Simulation summary

| Formula | System | Method | Remark | Mean length of the bonds involved in the stretch [Å] | Longitudinal Cartesian force constant between the bonded atoms [eV/Å²] | Relative contribution of the named vibration to the band [%] |
|---|---|---|---|---|---|---|
| α-cristobalite SiO2(101) with 4.9 single silanols per nm² | band of the Si-O stretch of O bonded to Mg and Si (the lower in wavenumber of 2 such; one mode per cell) at the reacting site before the step Mg-O-H* + Hf(NMe2)4 → Mg-O-Hf(NMe2)3* + HNMe2 (earlier: MgCp2 binds at O-H and loses Cp as CpH, then H2O replaces the grafted group's Cp with OH, releasing CpH), 1.6 nm² cell | r²SCAN+rVV10 | other bonds also changed, which the equation doesn't show | 1.581 | 34.5 | 78 |